Calculated properties

gaseous LaCp2Br⁻, doublet, anion of: bromobis(cyclopentadienyl)lanthanum; ωB97X-D3(BJ); center-to-ligand d_min(La–C): 2.780 Å; longest La–C distance from the central atom to a ligand: 2.844 Å; La-Br internuclear distance: 2.873 Å; minimum Br–La–Cp angle: 110 degrees; widest Br-La-Cp bond angle: 112 degrees; angle subtended at La by the centres of the cyclopentadienyl rings: 126 degrees